Simulation summary

## amorphous In-Ga oxide (In:Ga = 1:2), O atom (bonded to 2 In and 1 Ga; 3.31 Å from the defect) at an O vacancy holding two H (charge +2; as one H on metal and a hydroxyl; the missing O was bonded to 3 Ga; nearest metals Ga at 2.0 Å, Ga at 2.1 Å, Ga at 2.3 Å, Ga at 2.8 Å and Ga at 3.1 Å)
LAK on r2SCAN geometries results
remark: such values missed their lab check; a learned potential made the glass
quadrupole coupling C_Q of ¹⁷O: 6.15 MHz

## InGaZnO₄ in the amorphous state, Ga atom (with a share of the trapped electrons; neighbours O at 1.92, 1.93 and 2.00 Å; H at 1.96 Å; nearest metal Ga at 2.49 Å; 1.47 Å from the defect) at an O vacancy holding one H (charge -1; as H on metal; the missing O was bonded to 2 Ga and 1 Zn; nearest metals Ga at 1.5 Å, Ga at 1.5 Å, Zn at 2.0 Å, Zn at 3.8 Å and In at 3.8 Å)
LAK ΔSCF on r2SCAN geometries results
remark: not checked against measurements; a learned potential made the glass; metals trap two of the electrons, and in HSE06 such forms are almost never as stable as charge +1; without the cell's charged background, about 0.2 eV higher per unit of positive charge
core-level Ga 2p binding-energy shift (relative to its element's mean in the defect-free film): -0.38 eV

## hydroxylated rutile SnO₂(110) with 4.7 terminal OH and 4.7 bridging OH per nm², reaction O-H* + Sn(OtBu)4 → O-Sn(OtBu)3* + tBuOH (first ligand exchange), periodic surface cell, 1.29 nm²
HSE06-D3(BJ)//r2SCAN+rVV10 results
remark: r2SCAN+rVV10 missed its lab check on barriers; no saddle was found; sensitive to the slab's thickness; the path ends above the lowest product, and the step's own rise may be far lower
overall barrier (largest rise from any state to a later one, desorption included): 0.63 eV

## dissociation of [Ce(C₂H₅O₇P₂)(H₂O)₆] into [Ce(C₂H₄O₇P₂)(H₂O)₄]⁻, H⁺ and 2 H₂O in water, ligand, in any protonation state: 1-hydroxyethane-1,1-diphosphonate
PBE0-D3(BJ)/SMD//B3LYP-D4 with 12 explicit outer waters results
remark: the same calculation in ωB97M-V/SMD missed its lab check; the method's mean absolute error on like measurements is 2.2 log units
pKa at 25 °C: 3.9

## tetragonal (P42/nmc) ZrO2 with Ca on 6.25% of the cation sites and compensating vacancies on 3.12% of the O sites, clamped to the polar phase's (111) plane at 0% biaxial strain, in its own lowest orientation, one quasi-random Zr30Ca2O62 cell
r2SCAN+rVV10 results
volume per cation site: 33.81 Å³
mean in-plane stress (positive if tensile): 0.8 GPa

## rhenium diffusion along the Σ11 (113)[11̄0] symmetric tilt grain boundary in face-centered cubic iridium
r2SCAN results
remark: this method missed its lab check
energy of the substitutional Re above the most stable state of Re there: 0.00 eV
energy of the pair of substitutional Re and a vacancy on Ir sites above the most stable state of Re there: 1.46 eV

## Ta2N (space group P-31m), Cd migration by the vacancy mechanism, on Ta's site, paired with a vacancy of Ta, rich limits set by the pure elements or spontaneous vacancies, ignoring other compounds
RPBE on r2SCAN geometries results
remark: the same calculation in r2SCAN missed its lab check; diffusion in real samples may be far faster
activation energy of diffusion with equilibrium vacancies (Ta-rich): 5.56 eV
activation energy of diffusion with equilibrium vacancies (N-rich): 4.39 eV

## reaction Ti(N(CH3)2)4* + H* → Ti(N(CH3)2)3* + HN(CH3)2* on Si-terminated C54-TiSi2(111) precovered with 13.2 H per nm², cell cross-section 1.82 nm^2
rev-vdW-DF2 results
remark: this method missed its lab check on clean surfaces' barriers; the surface itself rearranges; the layer rearranges into a lower form than its reference; the layer has a lower arrangement that the search missed; the search may have missed a lower arrangement of the layer; may include a further rebuilding of the surface
activation barrier from the separately adsorbed reactants: 1.92 eV

## SiH₃N(CH₃)₂(ads) → SiH₂N(CH₃)₂(ads) + H(ads) on tetragonal MoSi₂(112) (Si termination, Si precoverage 16.9 nm⁻²), cell cross-section 1.24 nm^2
harmonic transition-state theory on rev-vdW-DF2 results
remark: this method missed its lab check on clean surfaces' barriers; the layer has a lower arrangement that the search missed; the surface itself rearranges; the layer rearranges into a lower form than its reference; may be too fast, as any rise to the separated fragments isn't counted
log10 of the reaction probability per collision from the gas (300 °C): -4.1

## hydrogen transfer to the surface (AlH(CH₃)₂* → Al(CH₃)₂* + H*) on θ-CuAl₂(001) with Al termination and an initial I adatom density of 6.8 nm⁻², cell cross-section 1.46 nm^2
rev-vdW-DF2 results
remark: this method puts whole depositions too far uphill; the surface itself rearranges; an adsorbed state may be short-lived
reaction energy (each species adsorbed separately): -0.31 eV

## Al3Sc (space group Pm-3m), free-standing 1.3 nm thick (110) film, 9 atomic layers, both faces Al-terminated, with 4.2 F atoms/nm² adsorbed in an ordered layer on the top face
RPBE on rescaled r2SCAN geometries results
remark: not checked against measurements
adsorption energy per F atom (against ½ F2, negative if bound, without zero-point energy): -4.24 eV

## AlP (F-43m) at a substitutional Be doping level of 3.8×10²⁰ cm⁻³ (Al-site dopant fraction x = 1.56%), periodic charge-neutral doping, pristine r2SCAN lattice constants, SOC not included
TASK on r2SCAN geometries results
remark: not checked against measurements
band velocity relative to the undoped band's (corrected for the array's band folding, at the Fermi surface): 0.96
spectral weight kept by the unfolded band (at the Fermi surface): 92 %
share of the band on Be (at the Fermi surface): 0.9 %
share of the band on the replaced atom before doping (at the Fermi surface): 0.2 %

## VN (space group P-6m2), Si migration by the vacancy mechanism, on N's site, paired with a vacancy of N, rich limits set by the pure elements or spontaneous vacancies, ignoring other compounds
RPBE on r2SCAN geometries results
remark: the same calculation in r2SCAN missed its lab check; a structure wasn't relaxed in its final electronic state; an upper bound; diffusion in real samples may be far faster
activation energy of diffusion with equilibrium vacancies (V-rich): 3.91 eV
activation energy of diffusion with equilibrium vacancies (N-rich): 5.85 eV

## first transition state for breaking the Si-C bond of Si(OH)₃-CH₃ (SiCOH low-k cluster model) with HF₂⁻ in aqueous solution, 6 further explicit waters, etchant at 1 mol/L, associative path; at this point: Si-F forms
B3LYP-D4/C-PCM results
Si-C distance (bond to the leaving group): 1.856 Å
magnitude of the imaginary frequency: 155 cm-1
Si-F distance (forming bond): 2.335 Å
angle between the forming bond and the bond to the leaving group: 84 degrees

## amorphous In-Ga-Zn oxide (In:Ga:Zn = 1:3:2), Ga atom (bonded to 4 O; 2.86 Å from the defect) at interstitial H (charge -1; as a hydroxyl; nearest metals Zn at 2.6 Å, Zn at 2.7 Å, Ga at 2.7 Å, In at 2.8 Å and Ga at 2.9 Å)
r2SCAN results
remark: such values missed their lab check; a learned potential made the glass; metals trap two of the electrons, and in HSE06 such forms are almost never as stable as charge +1
quadrupole coupling C_Q of ⁷¹Ga: 9.8 MHz
field-gradient asymmetry η: 0.21

## an extra Co atom in organosilicate glass (SiCOH) with one methyl group to three Si, mean over cells' lowest sites
PBEsol on r2SCAN geometries results
remark: not checked against measurements; the glass is a bond-switching model
transition level above valence band (+2/+1): 1.07 eV
transition level above valence band (+1/0): 3.63 eV
transition level above valence band (0/-1): 4.20 eV

## Cl-terminated Si(100)-(2×1) (one Cl per dimer atom), O atom (in C4H12O4Ti; bonded to C and Ti; O-C 1.40 Å, O-Ti 1.81 Å; one of 2 alike) of reacted Ti(OMe)4 (turned into C4H12ClO4Ti (with Cl from the slab, on Si)), areal coverage of 0.85 per square nanometer
HSE06 ΔSCF on r2SCAN+rVV10 geometries results
remark: not checked against measurements; other products may be lower
core-level O 1s binding-energy shift (relative to O bonded to C and Ti in gaseous Ti(OMe)4): -0.42 eV

## amorphous HfO₂ film with TaN(001) top and bottom electrodes and 4.8 × 10¹⁴ cm⁻² of extra oxygen, added N atom (bonded to 2 Ta at 1.87 to 2.00 Å and 1 Hf at 2.12 Å; 1.6 Å into the amorphous HfO2 from the electrode's outer plane) at interstitial N (1.6 Å into the amorphous HfO2 from the electrode's outer plane) in a stack
LAK ΔSCF on r2SCAN geometries results
remark: atoms' shifts narrowly missed their lab check; one small model of the interface; the stack has a lower, rebuilt form; includes a wider rearrangement of the stack
core-level N 1s binding energy (from the Fermi level, calibrated to one measured line): 395.97 eV
core-level N 1s binding-energy shift (relative to the mean line inside the electrode without the defect): -2.00 eV

## (0001) face of wurtzite-structure ZnO after hydroxylation, carrying 5.6 OH bridges per nm², Cl atom (bonded to Si; accepting an H bond from O) of intact adsorbed SiHCl3, areal coverage of 0.92 per square nanometer
HSE06 ΔSCF on r2SCAN+rVV10 geometries results
remark: its lab check passed, but had no case like this; the slab has an unscreened polarization field; the slab's own field lowers the top's lines by roughly 0.2 eV against the substrate's; at best metastable, as a reacted form is lower; a bond of the surface opens
core-level Cl 2p3/2 binding energy (from the vacuum level of the adsorbate-free surface, calibrated to one measured line): 202.16 eV

## interstitial H in amorphous In-Zn oxide (In:Zn = 2:1), 168-atom sample no. 5, Fermi level at the conduction band minimum, against ½H2
HISS results
remark: a learned potential made the glass; not checked against measurements; includes a lasting rearrangement of the glass
formation energy at the most stable site (charge -1, as a hydroxyl beside two trapped electrons): 0.28 eV

## one hafnium atom on an unsupported GaSe monolayer with one selenium vacancy on the upper side, adsorption from the upper side, 63 sheet atoms per supercell
HSE06+rVV10 on r2SCAN+rVV10 geometries results
highest filled level relative to the vacuum (on the atom's side): -5.37 eV
lowest empty level relative to the vacuum (on the atom's side): -3.68 eV

## interstitial H in amorphous In-Si-O with an In/Si atomic ratio of 14/1, simulation cell of 152 atoms, sample ID 5
HSE06 (relaxed in HSE06) + transition-state theory with r2SCAN prefactors results
remark: a learned potential made the glass; the activation energy is too high, to judge by measurements on In-Ga-Zn oxides
activation energy of the defect's diffusivity (charge +1, 100 to 400 °C): 1.30 eV
log10 of the diffusivity's Arrhenius prefactor in cm²/s (charge +1, 100 to 400 °C): -1.7

## amorphous Ga-Zn oxide (Ga:Zn = 5:1), O atom (bonded to 2 Ga and 2 Zn; 2.69 Å from the defect) at an O vacancy holding one H (charge +1; as H on metal; the missing O was bonded to 3 Ga; nearest metals Ga at 1.9 Å, Ga at 2.0 Å, Ga at 2.3 Å, Ga at 3.4 Å and Ga at 3.4 Å)
r2SCAN results
remark: not checked against measurements; a learned potential made the glass; without the cell's charged background, about 0.2 eV higher per unit of positive charge; with the core hole its sign may differ
initial-state O 1s binding-energy shift (relative to its element's mean in the defect-free film): 0.52 eV
initial-state O 1s binding-energy shift (relative to the same atom without the defect): 0.39 eV

## hydroxylated (001) surface of monoclinic HfO₂ with 7.6 bridging OH groups per nm², Al atom (in AlCl2; bonded to 2 Cl, and to 3 O of the surface) of reacted AlCl3 (split into AlCl2 (on Hf and O) and Cl (on Hf)), areal coverage of 0.95 per square nanometer
PBEsol ΔSCF on r2SCAN+rVV10 geometries results
remark: its lab check passed, but had no case like this; its calibration, in a metal, may not carry over; other products may be lower
core-level Al 2p3/2 binding energy (from the vacuum level of the adsorbate-free surface, calibrated to one measured line): 79.38 eV

## rhombohedral BaTiO3 (space group R3m), Er on Ba's site
r2SCAN results
Bader charge of the Er atom (defect charge +1): 2.23 e

## ZnTe (F-43m) with I on 1.56% of the Te sites (2.8×10²⁰ cm⁻³), periodic array of neutral dopants, at the undoped r2SCAN+rVV10 lattice, no spin-orbit coupling
LAK on r2SCAN geometries results
remark: the same calculation in HSE06 missed its lab check; the sampled k-points may miss some valleys
Fermi level above the valence band edge: 2.519 eV
rise of the absorption edge: 0.424 eV
optical effective mass of the electrons: 0.240 m_e
unscreened plasma energy: 1.26 eV

## GaN(0001) with 3 Cl per 4 outermost Ga atoms, reaction Ga(NMe2)* + Cl* + HNMe2(g) → Ga(NMe2)2* + HCl(g) at a top Ga atom (originally bonded to 3 N and 2 Cl), 1.05 nm^2 surface supercell
ωB97M-V//r2SCAN+rVV10 results
remark: not checked against measurements; a state may be metastable; the polar slab has an unscreened field
reaction energy of the ligand's uptake: 2.17 eV

## a Si dangling bond (backed by two O and one Si) with added S near the interface of SiO2 on Si0.75Ge0.25(110) strained to Si, 1.4 Å into the amorphous SiO2 from interface 1
HISS results
remark: one site in one model; the site was built around H, so may be tight; a lower structure may be missing; the passivant also bonds to other atoms; not checked against measurements
passivation reaction energy (negative if exothermic) exchanging atoms with orthorhombic S8 (Fermi level at mid-gap of Si0.75Ge0.25): -1.16 eV
passivation reaction energy (negative if exothermic) from H2S, releasing H2 (Fermi level at mid-gap of Si0.75Ge0.25): -0.66 eV

## bromellite (BeO), Be-vacancy-assisted migration of Be-site Ga, path: the lowest for long-range travel within one plane, charge -1
HSE06 results
remark: a rival form or path lies close; not checked against measurements
migration volume (positive if pressure raises the barrier): 2.6 Å³
slope of the migration barrier with tensile biaxial strain in the (001) plane: 19 meV/%
slope of the migration barrier with tensile strain under uniaxial stress along [100] (minimum over orientations): 0 meV/%
slope of the migration barrier with tensile strain under uniaxial stress along [100] (maximum over orientations): 16 meV/%

## InP (space group F-43m), interstitial Cu at the In core of the perfect 60° dislocation, Burgers vector 1/2⟨110⟩, line along ⟨110⟩, glide plane (111), core structure: glide set, with a 5/7 ring and a single period, one defect per 16.7 Å of line
r2SCAN results
remark: this method missed its lab check in Si; includes the potential of a charged line, which depends on the cell
binding energy to the dislocation (positive if they attract, charge +1): 0.11 eV

## gaseous Co(allyl)(CO)2, name: (allyl)dicarbonylcobalt
CCSD(T)//ωB97X-D3(BJ) results
remark: not checked against measurements
vertical electron affinity: 0.07 eV

## the second transition state in the aqueous cleavage of the Si-Sb bond of SiF3-SbH2 (a cluster model of antimony-doped silicon) by HF2⁻, 3 further explicit waters, etchant at 1 mol/L, associative path; at this point: Si-F forms and H transfer
ωB97M-V/SMD//B3LYP-D4 results
Si-Sb Wiberg bond order (bond to the leaving group): 0.84
intrinsic atomic orbital charge on the central Si: 1.69 e
intrinsic atomic orbital charge on the leaving Sb: 0.01 e
Si-F Wiberg bond order (forming bond): 0.15